At the WC level, a sheet of tantalum disulfide shows a density of states within about 0.2 eV of the Fermi level of 0.737 states/eV per atom.